Task: estimate the DFT-r2SCAN result for the C(Si)-S(Si) associate in elemental silicon (charge +1, C3v symmetry).
Answer: mean C–Si distance over 3 neighbors of the defect C atom in a 64-site cell with one k-point 1.914 Å, mean S–Si distance over 3 neighbors of the defect S atom in a 64-site cell with one k-point 2.315 Å and net μ_spin 1 Bohr magnetons